{"compound": "LaCuBiSb", "space_group": "P4/nmm, #129", "system": "(001)-oriented surface", "method": "RPBE", "RPBE ΔE_ads(*H) [eV]": -0.09, "CH₃ adsorption energy using the revised PBE functional of Hammer, Hansen and Nørskov [eV]": 0.65, "RPBE ΔΔE_ads (H − CH₃) [eV]": -0.74}